[DFT-HSE06] NdSF [P4/nmm], Nd self-interstitial (Nd_i) (remark: 4f levels left out): (+3/+2) CTL above the VBM = 1.94 eV, (+3/+2) CTL below the CBM = 0.22 eV, (+2/+1) CTL above the VBM = 2.06 eV, (+2/+1) CTL below the CBM = 0.10 eV
[r²SCAN with HSE06 band edges] NaS2 [I-42d], Na vacancy, site 8d at 0.27 0.25 0.12 (remark: further charges may be stable): (0/−1) CTL above the VBM = 1.09 eV, (0/−1) CTL below the CBM = 2.00 eV
[DFT-HSE06] orthorhombic BaCu2Se2, Mg-on-Cu substitution (Mg_Cu), site 4c at 0.06 0.25 0.89 (remark: further charges may be stable): (+1/0) CTL above the VBM = 1.68 eV, (+1/0) CTL below the CBM = 0.01 eV
[r²SCAN with HSE06 band edges] Sc2Mo3O12 [Pbcn], Sc on Mo's site, site 8d at 0.14 0.4 0.38: (−2/−3) CTL above the VBM = 3.34 eV, (−2/−3) CTL below the CBM = 1.80 eV
[r²SCAN with HSE06 band edges] Ba5Ta4O15 [P-3m1], W on Ta's site, site 2c at 0 0 0.31 (remark: further charges may be stable): (+1/0) CTL above the VBM = 3.67 eV, (+1/0) CTL below the CBM = 0.86 eV
[DD-RSH-CAM] Hg2CdZnS4 [I-42m], N-on-S substitution (N_S) (remark: further charges may be stable): (+3/+2) CTL above the VBM = 0.58 eV, (+3/+2) CTL below the CBM = 1.15 eV, (+2/−1) CTL above the VBM = 0.85 eV, (+2/−1) CTL below the CBM = 0.88 eV
[DFT-HSE06] wurtzite zinc oxide, complex of a N-on-O substitution and a H interstitial defect (N_O–H_i): (+1/0) CTL above the VBM = 0.28 eV, (+1/0) CTL below the CBM = 2.25 eV
[DFT-HSE06] monoclinic ZrO2 [P21/c], C on O's site next to N on O's site (remark: a level of C_O–N_O may be missing): (+1/−3) CTL above the VBM = 3.63 eV, (+1/−3) CTL below the CBM = 1.57 eV
[r²SCAN+rVV10 with HSE06 band edges] Ag2CdGeTe2Se2 [C2], missing Cd atom (v_Cd): (0/−1) CTL above the VBM = 0.05 eV, (0/−1) CTL below the CBM = 0.74 eV, (−1/−2) CTL above the VBM = 0.33 eV, (−1/−2) CTL below the CBM = 0.47 eV
[r²SCAN with HSE06 band edges] BeCN2 [I-4m2], Li interstitial defect (Li_i) (remark: further charges may be stable): (+1/0) CTL above the VBM = 3.09 eV, (+1/0) CTL below the CBM = 1.92 eV
[r²SCAN with HSE06 band edges] Cu2Ga2TeS3 [C2], Mg-on-Ga substitution (Mg_Ga): (0/−1) CTL above the VBM = 0.05 eV, (0/−1) CTL below the CBM = 1.72 eV
[DFT-HSE06] Cu2MoO4 [Fddd], missing Cu atom (v_Cu) (remark: further charges may be stable): (0/−1) CTL above the VBM = 0.51 eV, (0/−1) CTL below the CBM = 2.03 eV
[r²SCAN with HSE06 band edges] Cu2CdGeSe2S2 [C2], Cu vacancy: (0/−1) CTL above the VBM = 0.05 eV, (0/−1) CTL below the CBM = 1.15 eV
[r²SCAN with HSE06 band edges] Hf7TiO16 [P1], Al on Hf's site, site 1a at 0.01 0.52 0.06 (remark: further charges may be stable): (+1/−1) CTL above the VBM = 0.99 eV, (+1/−1) CTL below the CBM = 3.76 eV
[DD-RSH-CAM] SrMg3SiN4 [I4_1/a], missing N atom (v_N), site 16f at 0.05 0.08 0.2 (remark: further charges may be stable): (0/−1) CTL above the VBM = 4.39 eV, (0/−1) CTL below the CBM = 0.02 eV
[r²SCAN with HSE06 band edges] Sm2O2(CN2) [P-3m1], missing O atom (v_O) (remark: further charges may be stable; 4f levels left out): (+2/+1) CTL above the VBM = 2.63 eV, (+2/+1) CTL below the CBM = 2.42 eV, (+1/0) CTL above the VBM = 3.54 eV, (+1/0) CTL below the CBM = 1.51 eV, (0/−1) CTL above the VBM = 4.64 eV, (0/−1) CTL below the CBM = 0.41 eV
[r²SCAN with HSE06 band edges] stannite copper zinc germanium sulfide [I-42m], Li-on-Zn substitution (Li_Zn): (0/−1) CTL above the VBM = 0.09 eV, (0/−1) CTL below the CBM = 1.55 eV
[r²SCAN with HSE06 band edges] potassium metatitanate (K2TiO3) [Cmcm], missing K atom (v_K) (remark: further charges may be stable): (0/−1) CTL above the VBM = 0.98 eV, (0/−1) CTL below the CBM = 4.21 eV
[r²SCAN+rVV10 with HSE06 band edges] Na14Mg2Te9 [P-3], missing Na atom (v_Na), site 2c at 0 0 0.25 (remark: further charges may be stable): (0/−1) CTL above the VBM = 0.95 eV, (0/−1) CTL below the CBM = 2.08 eV
[DFT-HSE06] BaZnSnS4 [Fdd2], missing Sn atom (v_Sn), site 16b at 0.07 0.38 0.29 (remark: further charges may be stable): (+2/0) CTL above the VBM = 1.20 eV, (+2/0) CTL below the CBM = 2.22 eV, (0/−2) CTL above the VBM = 2.53 eV, (0/−2) CTL below the CBM = 0.89 eV, (−2/−4) CTL above the VBM = 3.12 eV, (−2/−4) CTL below the CBM = 0.29 eV
[DD-RSH-CAM] spinel CdSc2Se4, missing Se atom (v_Se) (remark: further charges may be stable): (+2/0) CTL above the VBM = 1.42 eV, (+2/0) CTL below the CBM = 0.28 eV
[r²SCAN with HSE06 band edges] ordered Sc0.25Ga0.75N [Cm], Zr-on-Sc substitution (Zr_Sc): (+1/0) CTL above the VBM = 3.36 eV, (+1/0) CTL below the CBM = 0.02 eV
[PBE0] θ-Al2O3 [C2/m], Mg on Al's site next to N on O's site: (+2/+1) CTL above the VBM = 1.08 eV, (+1/0) CTL above the VBM = 1.92 eV, (0/−1) CTL above the VBM = 2.30 eV, (−1/−2) CTL above the VBM = 3.81 eV
[r²SCAN with HSE06 band edges] NaPrO2 [I4_1/amd], Na-on-Pr antisite (Na_Pr) (remark: further charges may be stable; 4f levels left out): (−1/−2) CTL above the VBM = 1.47 eV, (−1/−2) CTL below the CBM = 3.27 eV
[DFT-HSE06] CuBeGaSe3 [Cm], N-on-Se substitution (N_Se), site 2a at 0.18 0 0.41: (0/−1) CTL above the VBM = 0.12 eV, (0/−1) CTL below the CBM = 1.67 eV
[DFT-r2SCAN] rutile titanium dioxide, complex of an Al-on-Ti substitution and a Ga-on-Ti substitution (Al_Ti–Ga_Ti) (remark: sensitive to the host's soft mode): (0/−2) CTL above the VBM = -0.32 eV
[DFT-r2SCAN] quartz (silica) [P3_221], complex of a C-on-O substitution and a Zr-on-Si substitution (C_O–Zr_Si) (remark: C_O–Zr_Si(+2) may not be converged; the host may rearrange around C_O–Zr_Si(+1)): (+2/+1) CTL above the VBM = 1.53 eV
[DFT-HSE06] AgGa2AsSe2 [I-4m2], C on As's site: (0/−1) CTL above the VBM = 0.06 eV, (0/−1) CTL below the CBM = 0.86 eV
[r²SCAN with HSE06 band edges] Cd2(SO4)(OH)2 [C2/c], vanadium-on-Cd substitution: (+2/+1) CTL above the VBM = 1.24 eV, (+2/+1) CTL below the CBM = 3.33 eV, (+1/0) CTL above the VBM = 3.43 eV, (+1/0) CTL below the CBM = 1.15 eV
[DFT-HSE06] ordered Cd0.5Zn0.5Se [P3m1], F-on-Se substitution (F_Se), site 1b at 1/3 2/3 0.85: (+1/−1) CTL above the VBM = 1.45 eV, (+1/−1) CTL below the CBM = 0.31 eV
[r²SCAN with HSE06 band edges] β-silver metavanadate [Cm], C-on-O substitution (C_O), site 2a at 0.43 0 0.85: (+4/+3) CTL above the VBM = 0.53 eV, (+4/+3) CTL below the CBM = 2.32 eV, (+3/+2) CTL above the VBM = 1.27 eV, (+3/+2) CTL below the CBM = 1.58 eV, (+2/+1) CTL above the VBM = 1.40 eV, (+2/+1) CTL below the CBM = 1.46 eV
[r²SCAN with HSE06 band edges] Y3CuGeSe7 [P6_3], Mg-on-Cu substitution (Mg_Cu): (+1/0) CTL above the VBM = 2.04 eV, (+1/0) CTL below the CBM = 0.02 eV